Calculated properties

- β-silicon nitride, manganese on the silicon site, charge +1, spin 1, about Cs symmetry, nucleus: N with 2 Si at 1.75 to 1.76 Å and 1 Mn at 1.78 Å, 1.78 Å from the atom with the most spin, mean of 2 alike: r2SCAN on HSE06 geometries ¹⁴N nuclear quadrupole coupling constant -1.78 MHz, spin density integrated over the atom's Voronoi cell 0.061 electrons